DFT results

Bi2AgSe3Cl(010) [P21/m], 8.2-Å-thick slab | PBEsol | surface formation energy: 0.4 J/m^2
AgH3NBr [P21/m], (010) surface, 5.9 Å film | vdW-DF2 (remark: doubtful: it includes the strain energy of another functional's geometry) | surface formation energy: 0.2 J/m^2
AgKF6(11-20) [R-3m], 7.7-Å-thick slab | SevenNet-l3i5+D3(BJ) (machine-learned potential) | surface formation energy: 0.2 J/m^2
GaPd2Sc(110) [Fm-3m], 20.0-Å-thick slab | r²SCAN | surface formation energy: 1.3 J/m^2
In3Hf2Mg(110) [P4/mmm], 6.6-Å-thick slab | LDA (remark: doubtful: it includes the strain energy of another functional's geometry) | surface formation energy: 1.3 J/m^2
Ca2RhF8 [C2/m], (001) surface, 8.5 Å film | SevenNet-l3i5 (machine-learned potential) | surface formation energy: 0.4 J/m^2
Al2GaB2As5(11-20) [R3m], 7.5-Å-thick slab | rMS-RPBEl (remark: doubtful: it includes the strain energy of another functional's geometry) | surface formation energy: 0.4 J/m^2
GaCu2NiSc4(11-20) [R-3m], 11.4-Å-thick slab | PBEsol | surface formation energy: 1.4 J/m^2
TiPdP [Pnma], (001) surface, 14.6 Å film | HSE12s (remark: doubtful: it includes the strain energy of another functional's geometry) | surface formation energy: 1.8 J/m^2
BiSnIn(100) [I4mm], 7.2-Å-thick slab | r2SCAN+SOC (remark: doubtful: it includes the strain energy of another functional's geometry) | surface formation energy: 0.2 J/m^2
FeCo2Pt5Ni2 [P4/mmm], (110) surface, 3.8 Å film | EAM (force field) | surface formation energy: 2.6 J/m^2
AgNiLaSi2(100) [P4/nmm], 6.3-Å-thick slab | vdW-DF3-opt1 (remark: doubtful: it includes the strain energy of another functional's geometry) | surface formation energy: 1.6 J/m^2
PtRuTa2(001) [C2/m], 9.7-Å-thick slab | HSE06 (remark: doubtful: it includes the strain energy of another functional's geometry) | surface formation energy: 2.4 J/m^2
Pd7Al3 [C2/m], (110) surface, 3.9 Å film | r²SCAN | surface formation energy: 1.7 J/m^2
ZnCuScMg(110) [F-43m], 9.0-Å-thick slab | LDA (remark: doubtful: it includes the strain energy of another functional's geometry) | surface formation energy: 1.4 J/m^2
Zn6Pt3Sr2(10-10) [P-62m], 6.7-Å-thick slab | SG4 (remark: doubtful: it includes the strain energy of another functional's geometry) | surface formation energy: 1.0 J/m^2
PtZrSi(10-10) [P-62m], 9.5-Å-thick slab | r²SCAN | surface formation energy: 2.1 J/m^2
LiN3 (lithium azide) [R-3m], (11-20) face, 9.7-Å-thick slab | PBEsol | surface formation energy: 0.2 J/m^2
Fe2NiGa [I4/mmm], (100) surface, 6.9 Å film | HSE06 (remark: doubtful: it includes the strain energy of another functional's geometry) | surface formation energy: 1.8 J/m^2
NiCo3(11-20) [R-3m], 3.7-Å-thick slab | r2SCAN+rVV10 (remark: doubtful: it includes the strain energy of another functional's geometry) | surface formation energy: 2.9 J/m^2
Ir5Mo4Mg(110) [P4/mmm], 7.8-Å-thick slab | HSE06 (remark: doubtful: it includes the strain energy of another functional's geometry) | surface formation energy: 3.1 J/m^2
GaPdMg(100) [Pnma], 8.7-Å-thick slab | HSE06 (remark: doubtful: it includes the strain energy of another functional's geometry) | surface formation energy: 1.1 J/m^2
Pt4MoW(110) [P4/mmm], 3.9-Å-thick slab | r²SCAN | surface formation energy: 2.5 J/m^2
AuSn2Sb [R-3m], (10-10) surface, 7.3 Å film | OFR2 (remark: doubtful: it includes the strain energy of another functional's geometry) | surface formation energy: 0.5 J/m^2